DFT results

When WO3 [P-421c] is calculated with r2SCAN+rVV10, the magnetic moment per atom is 0.00 μB/atom.
We ran r²SCAN on the (203) surface of Sc3B4C [C2/m] and found that its surface energy per unit area is 2.12 J/m².
We ran HSE on Sc4C2SBrCl [P63mc] and found that its computed band gap is 0.97 eV.
When anti-K2NiF4-type Ca4Sb2O is calculated with DD-r2SCANH with spin-orbit coupling, the difference between the lowest direct and fundamental band gaps (E_dir − E_g) in DD-r2SCANH is 0.30 eV.
When NiGaO3 [P-1] is calculated with r2SCAN+U (remark: the magnetic order is undecided), the maximum local magnetic moment is 1.00 μB, the magnetisation μ_0M is 0.00 T and the energy by which FM order is favored over the best competing order is 0.0 meV per magnetic atom.
When ordered Hg0.25Cd0.75Te [P-43m] is calculated with r2SCAN+rVV10, the reaction energy for release of solid Cd is 1.02 eV per Cd atom.
We ran r2SCAN+rVV10 on ordered Sr0.5Ca1.5PbSnPo3Te [Fmmm] and found that its average volume per atom is 34.9 Å³/atom.
When Fe14CoGaGe4 [I-4] is calculated with r2SCAN with spin-orbit coupling, self-consistent, the self-consistent r2SCAN magnetocrystalline anisotropy constant K is 0.33 MJ/m³ and the MAE per magnetic atom (r2SCAN, self-consistent) is 0.033 meV.
When Ti3Ta3N5 [C2/m] is calculated with r²SCAN, the theoretical density is 10.59 g/cm³, the E_hull (compound itself excluded from the hull) is 73 meV/atom, the E_coh is 7.14 eV per atom and the electronic DOS g(E_F) is 0.39 per eV per atom.
When In2MoO6 [P42/mnm] is calculated with HSE, the computed band gap is 2.32 eV.
When ScAlO3 (Pnma) is measured, the density is 4.28 g/cm³ (perovskite). When ScAlO3 perovskite [Pnma] is calculated with r²SCAN, the theoretical density is 4.29 g/cm³, the E_hull (compound itself excluded from the hull) is 15 meV/atom and the E_coh is 6.80 eV per atom.
We ran HSE on Sr4RuO6 [R-3c] and found that its computed E_g^dir is 1.94 eV.
When Os2FeGe [Fm-3m] is calculated with r²SCAN, the maximum local magnetic moment is 3.23 μB, the magnetisation μ_0M is 0.89 T, the magnitude of the spin polarization at the Fermi level is 79 % and the energy by which FM order is favored over the best competing order is 65.2 meV per magnetic atom.
When the (10-14) surface of Ni2FeSbO6 [R3] is calculated with r²SCAN (remark: may be polar), the surface energy per unit area is 1.46 J/m².
When Ru2Pd3Sb5 [P21/m] is calculated with r2SCAN+rVV10, the ΔE_f is -0.33 eV per atom.
We ran r2SCAN+rVV10 on ZrMoO5 [I4/mmm] and found that its average volume per atom is 14.1 Å³/atom.
When YAg3PdO4 [Pnma] is calculated with PET-MAD, harmonic, on a structure that the potential relaxed and DFT didn't, the MLIP-predicted lowest ω_opt(Γ) (< 0 if imaginary) is 42 cm^-1, the ML-potential frequency of the top Gamma-point phonon excluding the LO shift is 632 cm^-1, the lowest phonon frequency at cell-doubling wavevectors from a machine-learning potential (negative if imaginary) is 26 cm^-1, the largest imaginary phonon frequency from a machine-learning potential (given as negative, 0 if none) is 0 cm^-1, the maximum phonon frequency (machine-learning potential) is 675 cm^-1 and the mean phonon frequency ⟨ω⟩ (MLIP) is 263 cm^-1.
When Ta5C3 [Cm] is calculated with r²SCAN, the theoretical density is 14.82 g/cm³, the E_hull (compound itself excluded from the hull) is 7 meV/atom, the E_coh is 8.53 eV per atom and the electronic DOS g(E_F) is 0.31 per eV per atom.
We ran r²SCAN on Cu3VO6 [P-1] and found that its magnetic moment per atom is 0.00 μB/atom.
We ran r²SCAN on SrCa2LaLuFe2Nb2As2N6S [I4mm] and found that its incompressibility is 97 GPa.
When WSi3 [P42/mnm] is calculated with r²SCAN, the average volume per atom is 17.4 Å³/atom.
We ran HSE on Ni6CoMn8O23F [P1] and found that its maximum local magnetic moment is 2.56 μB and its energy by which FM order is favored over the best competing order is -53 meV per magnetic atom.
We ran G0W0 from r2SCAN (with r2SCAN's spin-orbit coupling added) on GaAl3N4 [Pm] and found that its computed smallest direct gap from G0W0 with spin-orbit coupling is 5.56 eV and its computed G0W0+SOC direct–fundamental gap difference is 0.00 eV.
When Mn5Ir2Ga [P-4m2] is calculated with r²SCAN, the theoretical density is 10.80 g/cm³, the E_hull (compound itself excluded from the hull) is 0 meV/atom, the E_coh is 4.57 eV per atom and the electronic DOS g(E_F) is 0.29 per eV per atom.
We ran r²SCAN on LiB2C5N [Pnma] and found that its incompressibility is 131 GPa.
When Ta2W2O9 [C2/m] is calculated with r2SCAN+U, the maximum local magnetic moment is 0.87 μB, the magnetisation μ_0M is 0.00 T and the energy by which FM order is favored over the best competing order is -17 meV per magnetic atom.
We ran G0W0 from r2SCAN (with r2SCAN's spin-orbit coupling added) on NaSrSb [P63/mmc] and found that its computed smallest direct gap from G0W0 with spin-orbit coupling is 1.56 eV and its computed G0W0+SOC direct–fundamental gap difference is 0.49 eV.
When IrTaNbO7 [Cm] is calculated with r2SCAN+rVV10, the maximum local magnetic moment is 0.25 μB, the magnetisation μ_0M is 0.01 T, the magnitude of the spin polarization at the Fermi level is 25 % and the energy by which FM order is favored over the best competing order is -7 meV per magnetic atom.
We ran r²SCAN on Re4Os5B [P-3m1] and found that its magnetic moment per atom is 0.00 μB/atom.
We ran r2SCAN+rVV10 on BiAlO3 [Cm] and found that its average volume per atom is 11.7 Å³/atom.
When ZrCrAs [Pnma] is calculated with r²SCAN, the average volume per atom is 16.9 Å³/atom.
We ran G0W0 from r2SCAN on Li6ZnV3O3H6F23 [P3] and found that its G0W0-corrected r2SCAN minimum direct band gap is 7.29 eV and its r2SCAN-based G0W0 direct–fundamental gap difference is 0.00 eV.